Simulation summary

We ran r2SCAN+rVV10 shifted to the HSE06 gap on ordered SrTe0.25S0.75 in #166 and found that its index of refraction at 589 nm for light polarized perpendicular to the c-axis is 2.29 and its RI at 589 nm (along c) is 2.28.

When YFe2Ge2 in I4/mmm is calculated with r²SCAN, the shortest Fe–Ge bond length is 2.45 Å and the shortest Y–Ge bond length is 3.04 Å.